Calculated properties

Task: estimate the r2SCAN meta-GGA result for tetragonal Ca₂TiO₄ [I4/mmm].
Answer: calculated lowest direct bandgap 2.66 eV

Q: What does r²SCAN+rVV10 give for the V_Te⁰ defect in cubic Cs₂HgTe [Fm3̄m]?
A: The vacancy-induced Δμ_tot is 0.00 μ_B.

Task: estimate the r²SCAN+U ΔSCF, scaled to measurement result for monoclinic Y(SeO₃)F [P2₁/c].
Answer: estimated position of the lowest-energy 4f–5d absorption of trivalent cerium 3.89 eV

Q: What does r2SCAN meta-GGA give for the triclinic Tm₁₃In₂(12̄1) surface [P1̄]?
A: The electron work function is 3.58 eV.

Task: estimate the HSE06 hybrid DFT result for cubic Zn₃BeSe₄ [P4̄3m].
Answer: volume 21.5 A^3/atom

Task: estimate the the study of doping limits (r²SCAN, against HSE06's band edges) result for triclinic Sr₅Ti₂N₆ [P1̄].
Answer: n-type dopability limit below the conduction-band minimum (CBM) -0.62 eV

Q: What does optB86b-vdW give for AlAsS3 [C2/m]?
A: The volume is 21.4 A^3/atom.

Q: What does r2SCAN meta-GGA give for the tetragonal BaCu₄S₄(211) surface [I4/m]?
A: The electron work function is 4.62 eV.

Q: What does r2SCAN meta-GGA give for the (11-21) surface of Ti2Ta3Mo4 [P-3m1]?
A: The electron work function is 4.08 eV.

Task: estimate the r²SCAN+rVV10 result for the V_Ag⁰ defect in tetragonal Ag₂HgGeTe₄ [I4̄].
Answer: vacancy-induced Δμ_tot 0.00 μ_B

Q: What does r²SCAN+rVV10 give for alpha-BaZn₂As₂?
A: The bulk modulus K is 62 GPa.

Task: estimate the r2SCAN meta-GGA result for the orthorhombic MgPdZn(021) surface [Cmcm].
Answer: electron work function 3.88 eV

Q: What does r2SCAN meta-GGA give for trigonal Hf₁₅Ti₁₆CoAl₁₆ [P3̄m1]?
A: The volume is 17.9 A^3/atom.

Task: estimate the r²SCAN+rVV10 result for SrAg3As2 [C2/m] (remark: metallic, and in good metals electrons carry most of the heat).
Answer: Debye-averaged speed of sound 2.09 km s⁻¹, maximum sound velocity over all directions 4.26 km s⁻¹, slowest speed of sound in any crystal direction 1.56 km s⁻¹, acoustic impedance Z (polycrystal) 27.7 MRayl and κ_min (Cahill, 300 K) 0.52 W/(m K)

Q: What does HSE06 hybrid DFT give for pyroxene-type BiGaO₃?
A: The calculated energy gap is 3.15 eV.

Task: estimate the GW (G0W0@r²SCAN) result for Cd3BeS4 [P-43m] (start: r²SCAN).
Answer: calculated energy gap 3.14 eV

Task: estimate the HSE06 hybrid DFT result for trigonal SrAs₂O₆ [P3̄1m].
Answer: calculated energy gap 5.67 eV

Q: What does r²SCAN+rVV10 give for stannite Cu2HgSiTe4 [I-42m]?
A: The area fraction of {001} facets in the Wulff shape is 10.8 %.

Q: What does r2SCAN meta-GGA give for trigonal Mg₂ZnP₂ [P3m1]?
A: The E_form is -0.64 eV atom⁻¹.

Q: What does PBEsol against the same mixture relaxed again give for orthorhombic Cu₂GeTe₃ (copper germanium telluride) [Imm2] (compare: mixture)?
A: The PBEsol energy relative to the mixture of competing phases is 17 meV atom⁻¹.

Task: estimate the r2SCAN meta-GGA result for the (111) surface of orthorhombic Cd₂SnO₄ (cadmium orthostannate) [Pbam].
Answer: specific surface energy 1.09 J/m^2

Task: estimate the B3LYP result for Pb7ZnTi8O24 [Pm].
Answer: net magnetic moment μ 0.00 μB/atom

Q: What does r²SCAN+rVV10 give for a neutral Ga vacancy in AgGaGeSe4 [I-4] (Ga-rich)?
A: The defect formation energy is 3.73 eV.

Task: estimate the r²SCAN+rVV10 result for Cd4SeS3 [Pmn21].
Answer: volumetric mass density 5.02 g/cm³, signed distance to the hull of all other phases (positive above) 2 meV atom⁻¹ and cohesive energy of the solid 2.93 eV atom⁻¹